* Sc5TiW2Zn4 in I4mm: r2SCAN+D3(BJ)-ATM (remark: doubtful: the cell and its end members may not have kept one structure) mixing enthalpy with respect to P4/mmm Ti3WZn2 and P4/mmm Sc3WZn2 -16.25 meV per atom